{"formula": "Cu8Ge7SiO8N8", "sg": "Cm", "xc": "r2SCANh", "calculated SOC-corrected band gap [eV]": 2.18, "crystal density [g/cm³]": 5.12, "decomposition energy (negative if stable) [meV per atom]": 100}
{"formula": "CaMg3Zn12Te16", "sg": "I-4m2", "xc": "HSEsol", "calculated SOC-corrected band gap [eV]": 2.01, "crystal density [g/cm³]": 5.13, "decomposition energy (negative if stable) [meV per atom]": 46}
{"formula": "Ba8Sr8Ti15SnO48", "sg": "I4mm", "xc": "r2SCANh", "calculated SOC-corrected band gap [eV]": 3.16, "crystal density [g/cm³]": 5.70, "decomposition energy (negative if stable) [meV per atom]": 6}
{"formula": "Ga32O47S", "sg": "C2", "xc": "B3LYP", "calculated SOC-corrected band gap [eV]": 3.81, "crystal density [g/cm³]": 6.22, "decomposition energy (negative if stable) [meV per atom]": 93}
{"formula": "Mg23Zn8GeS32", "sg": "P-42m", "xc": "r2SCANh", "calculated SOC-corrected band gap [eV]": 2.49, "crystal density [g/cm³]": 2.57, "decomposition energy (negative if stable) [meV per atom]": 57}
{"formula": "Be8Ge7SiAs4P12", "sg": "P1", "xc": "r2SCANh", "calculated SOC-corrected band gap [eV]": 1.50, "crystal density [g/cm³]": 3.73, "decomposition energy (negative if stable) [meV per atom]": 6}
{"formula": "Ba7PbNb16O48", "sg": "Fmm2", "xc": "r2SCANh", "calculated SOC-corrected band gap [eV]": 3.41, "crystal density [g/cm³]": 5.70, "decomposition energy (negative if stable) [meV per atom]": 36}
{"formula": "PbS3", "sg": "P2_1/m", "case": "gap: HSE06, wavelength: 589, thickness: 500", "xc": "HSE06 (with r2SCAN's spin-orbit coupling added)", "calculated SOC-corrected band gap [eV]": 0.60, "calculated band gap indirectness with SOC (E_dir − E_g) [eV]": 0.11}
{"formula": "MgCd24Be7O32", "sg": "Cm", "xc": "HSE06", "calculated SOC-corrected band gap [eV]": 1.86, "crystal density [g/cm³]": 6.39, "decomposition energy (negative if stable) [meV per atom]": 74}
{"formula": "Ga8Al8As8P7N", "sg": "P1", "xc": "HSEsol", "calculated SOC-corrected band gap [eV]": 1.37, "crystal density [g/cm³]": 4.07, "decomposition energy (negative if stable) [meV per atom]": 116}
{"formula": "GeSi7O16", "sg": "Immm", "xc": "HSE06", "calculated SOC-corrected band gap [eV]": 6.70}
{"formula": "Ba16ThTi7Se32", "sg": "Cm", "xc": "HSEsol", "calculated SOC-corrected band gap [eV]": 2.41, "crystal density [g/cm³]": 5.03, "decomposition energy (negative if stable) [meV per atom]": 44}
{"formula": "Cs16Cu16PoSe15", "sg": "Fmm2", "xc": "HSEsol", "calculated SOC-corrected band gap [eV]": 2.27, "crystal density [g/cm³]": 4.75, "decomposition energy (negative if stable) [meV per atom]": 35}
{"formula": "Bi15GaZr8O40", "sg": "P1", "xc": "r2SCANh", "calculated SOC-corrected band gap [eV]": 2.82, "crystal density [g/cm³]": 8.93}
{"formula": "BiSc23Al40O96", "sg": "C222", "xc": "HSE06", "calculated SOC-corrected band gap [eV]": 4.66}
{"formula": "Ag23Au(PO4)8", "sg": "I-4", "xc": "r2SCANh", "calculated SOC-corrected band gap [eV]": 1.12, "crystal density [g/cm³]": 6.55, "decomposition energy (negative if stable) [meV per atom]": 21}
{"formula": "ErY7Ta24N48", "sg": "Cm", "xc": "r2SCANh", "remark": "4f levels left out", "calculated SOC-corrected band gap [eV]": 1.37}
{"formula": "Ba7CaTa32O88", "sg": "P312", "xc": "HSE06", "calculated SOC-corrected band gap [eV]": 4.80}
{"formula": "HgZn7Ti8N16", "sg": "P1", "xc": "r2SCANh", "calculated SOC-corrected band gap [eV]": 3.23, "crystal density [g/cm³]": 5.39, "decomposition energy (negative if stable) [meV per atom]": 70}
{"formula": "Mg18Zn17SnSe18S18", "sg": "P3m1", "xc": "HSEsol", "calculated SOC-corrected band gap [eV]": 1.63, "crystal density [g/cm³]": 3.72, "decomposition energy (negative if stable) [meV per atom]": 60}
{"formula": "Mg7BeAl16Ge8N32", "sg": "I-42m", "xc": "r2SCANh", "calculated SOC-corrected band gap [eV]": 4.75, "crystal density [g/cm³]": 3.94, "decomposition energy (negative if stable) [meV per atom]": 45}
{"formula": "Mg24Zn7SnTe32", "sg": "P-43m", "xc": "HSEsol", "calculated SOC-corrected band gap [eV]": 1.52, "crystal density [g/cm³]": 4.22, "decomposition energy (negative if stable) [meV per atom]": 29}
{"formula": "Sn15GeH64", "sg": "P1", "xc": "HSE06", "calculated SOC-corrected band gap [eV]": 6.06}
{"formula": "In16Te8Se15S", "sg": "Cm", "xc": "HSEsol", "calculated SOC-corrected band gap [eV]": 2.02, "crystal density [g/cm³]": 4.98, "decomposition energy (negative if stable) [meV per atom]": 2}
{"formula": "Ta3Nb8SbO28F4", "sg": "Cmmm", "xc": "HSE06", "calculated SOC-corrected band gap [eV]": 3.37, "crystal density [g/cm³]": 6.11, "decomposition energy (negative if stable) [meV per atom]": 19}
{"formula": "K8Ag8Bi7InCl40", "sg": "P-1", "xc": "HSEsol", "calculated SOC-corrected band gap [eV]": 2.77, "crystal density [g/cm³]": 3.53, "decomposition energy (negative if stable) [meV per atom]": 15}
{"formula": "Ag8Ge3SiSe4S8", "sg": "Cm", "xc": "r2SCANh", "calculated SOC-corrected band gap [eV]": 1.58, "crystal density [g/cm³]": 5.00, "decomposition energy (negative if stable) [meV per atom]": 19}
{"formula": "Cu16Zn8SnGe7S32", "sg": "P-42m", "xc": "r2SCANh", "calculated SOC-corrected band gap [eV]": 1.45, "crystal density [g/cm³]": 4.43, "decomposition energy (negative if stable) [meV per atom]": 4}
{"formula": "Ag40GeSi7O32", "sg": "Cm", "xc": "r2SCANh", "calculated SOC-corrected band gap [eV]": 1.55, "crystal density [g/cm³]": 7.45, "decomposition energy (negative if stable) [meV per atom]": 2}
{"formula": "Zn8Ta7NbO28", "sg": "Cm", "xc": "r2SCANh", "calculated SOC-corrected band gap [eV]": 4.76, "crystal density [g/cm³]": 6.58, "decomposition energy (negative if stable) [meV per atom]": 101}
{"formula": "Al15C8SbS8", "sg": "C2", "xc": "r2SCANh", "calculated SOC-corrected band gap [eV]": 0.46, "crystal density [g/cm³]": 2.94, "decomposition energy (negative if stable) [meV per atom]": 134}
{"formula": "Rb16Li7AuAl8H48", "sg": "C2/m", "xc": "r2SCANh", "calculated SOC-corrected band gap [eV]": 2.14, "crystal density [g/cm³]": 2.65, "decomposition energy (negative if stable) [meV per atom]": 28}